formula	symmetry	system	method	remark	result
Cd3ZnSe2Te2	No. 156	-	DFT (PBE)	-	unit-cell edge length a 4.447 Å; cell parameter along the c axis 14.66 Å
In3PAsSb	No. 156	(11-20) face, 4.4 Å film	DFT (PBEsol)	-	mean nearest-neighbour (NN) spacing 2.576 Å; film thickness measured between the outermost atomic centers 3.210 Å; minimum nearest-neighbour distance 2.489 Å
Pd5CuP2As2	No. 42	-	r²SCAN+rVV10	-	N(E) within ~0.4 eV of E_F 0.587 states/eV per atom
PbSb2O3S3	No. 8	-	r2SCAN meta-GGA	-	cell volume per atom 19 Å³ per atom
Ga4Ti5	No. 193	neutral Ga monovacancy (V_Ga) (8-fold site), 36-atom cell	DFT (PBEsol)	doubtful: the average over energy may be far from the value at the Fermi level itself, and can even change the other way	N(E) within ~0.4 eV of E_F 1.081 states/eV per atom
Al3PN2	Cmc21	(110) surface, 15.1 Å film	PBE+D3(BJ)	doubtful: it includes the strain energy of another functional's geometry	surface energy per unit area 1.6 J/m²
CdMgSSe	No. 160	As substituting for S (As_S), 1 in 7	DFT (PBEsol)	-	net spin magnetic moment per cell 0.998 μ_B; largest local spin magnetic moment μ_spin 0.274 μ_B
W3V	No. 65	(010) face, 8.9 Å film	r²SCAN+SOC	-	work function φ 4.9 eV